Computed values

Calculations on a germanium atom occupying a lanthanum lattice site complexed with a germanium atom occupying a lanthanum lattice site in hexagonal lanthanum(III) oxide in P3̄m1 (lowest formation energy configuration for each q) with r2SCAN (remark: not checked against measurements) yield a lowest principal value of the elastic dipole (positive if it expands the crystal) (charge 0) of -17.1 eV, a middle principal value of the elastic dipole (positive if it expands the crystal) (charge 0) of -12.3 eV and a highest principal value of the elastic dipole (positive if it expands the crystal) (charge 0) of 2.2 eV.
With HSE06, we obtain for an arsenic atom occupying a nitrogen lattice site complexed with a manganese atom occupying a gallium lattice site in gallium(III) nitride (charge -1, spin 5/2, about C3v symmetry, nucleus: Ga with 4 N at 1.95 to 1.96 Å, 4.64 Å from the atom with the most spin) (remark: the isotropic part lacks core polarization) a principal ⁶⁹Ga hyperfine value (smallest in size) of 16.3 MHz, a principal ⁶⁹Ga hyperfine value (middle in size) of 16.3 MHz and a principal ⁶⁹Ga hyperfine value (largest in size) of 19.2 MHz.
Calculations on an O atom (bonded to O and Si of the surface) of adsorbed atomic O on α-quartz-type SiO₂(101̄0) with a vicinal silanol density of 7.6 per nm² (at a coverage of 0.76/nm²) with r²SCAN on r²SCAN+rVV10 geometries (remark: at best metastable, as a reacted form is lower; a bond of the surface opens; less sure, as electrons probably drifted into a level that the hole pulls down) yield a Bader charge of O (with the core hole, counting its charge) of -0.47 e and an adsorbate's gain of Bader electrons with the core hole (which overstates the charge transfer) of 0.64.
With r²SCAN+rVV10//rev-vdW-DF2, we obtain for CHCHCCO_ads on rhodium (100) (remark: the same calculation in rev-vdW-DF2 missed its lab check) a formation energy (against CH4(g), H2O(g) and H2(g)) of 4.57 eV.
With r²SCAN+rVV10 on r²SCAN geometries, we obtain for cleavage along the (111) plane of cubic aluminium phosphide in F4̄3m (fracture surfaces ending in Al and P layers respectively, originally 2.37 Å apart) (remark: not checked against measurements) a peak traction (in rigid separation, estimated at r2SCAN's peak opening) of 22.4 GPa.
Calculations on the decomposition of surface-bound Al(CH₃)₂Cl to surface-bound Al(CH₃)₂ and Cl on Al-terminated Al₃Ta(110) bearing an Cl precoverage of 8.6 per nm² (supercell area of 1.4 nm²) with harmonic transition-state theory on rev-vdW-DF2 (remark: this method missed its lab check on clean surfaces' barriers; the layer has a lower arrangement that the search missed; the surface itself rearranges; the layer rearranges into a higher form than its reference, and a lower one may exist; may include a further rebuilding of the surface; may be too fast, as any rise to the separated fragments isn't counted) yield a log10 of the reaction probability per collision from the gas (300 °C, if the layer doesn't block it) of -20.1.
With DD-r²SCAN, we obtain for a chromium atom occupying an aluminum lattice site in aluminum nitride (total magnetic moment 4 μB for q = -1 and 5 μB for q = -2) (remark: such values missed their lab check) an emission width at 0 K (hole capture at charge -2) of 0.52 eV.
Calculations on the gas-phase protolysis Co(EtCp)2 + HCOOH → Co(EtCp)(HCOO) + EtCpH (EtCpH: 1-ethylcyclopentadiene) with r²SCAN-D4//ωB97X-D3(BJ) (remark: the same calculation in ωB97M-V missed its lab check on activation energies; the saddle lies below the separated products; part of the path wasn't followed, so the barrier may be higher) yield an activation enthalpy at 298 K (from separated reactants, doublet path) of 58.3 kJ/mol.